With PBEsol, we obtain for elemental ruthenium [Fm-3m] a density of states within about 0.2 eV of the Fermi level of 1.053 states/eV per atom and a mean Fermi velocity of 6.968 10⁵ m/s.

Calculations on a (11-20)-oriented surface of MnCo [P-6m2] (film 4.9 angstroms in thickness) with PBEsol (remark: doubtful) yield a density of states within about 0.2 eV of the Fermi level of 1.759 states/eV per atom, a spin polarisation near the Fermi level of -17.34 % and a largest spin moment on one atom of 3.097 μB.

Calculations on a (11-20)-oriented surface of Ge3C [P3m1] (film 3.6 angstroms in thickness) with PBE yield a density of states within about 0.2 eV of the Fermi level of 0.184 states/eV per atom.

Calculations on a (100)-oriented surface of TiTaGe2Si2 [C2] (film 8.5 angstroms in thickness) with LDA yield a density of states within about 0.2 eV of the Fermi level of 0.516 states/eV per atom.

With PBE, we obtain for copper [Fm-3m] a density of states within about 0.2 eV of the Fermi level of 0.278 states/eV per atom and a mean Fermi velocity of 11.52 10⁵ m/s.

With PBE, we obtain for a (100)-oriented surface of ε-Au3In (film 9.4 angstroms in thickness) a density of states within about 0.2 eV of the Fermi level of 0.420 states/eV per atom.

Calculations on PdNi2 [P-3m1] with PBE yield a density of states within about 0.2 eV of the Fermi level of 1.672 states/eV per atom, a mean Fermi velocity of 2.518 10⁵ m/s, a spin polarisation near the Fermi level of -77.00 % and a largest spin moment on one atom of 0.784 μB.

With PBE+D3(BJ), we obtain for a (111) film of LuGa3 (about 10 Å thick, with Al for the outermost Ga) (remark: doubtful) a density of states within about 0.2 eV of the Fermi level of 0.427 states/eV per atom.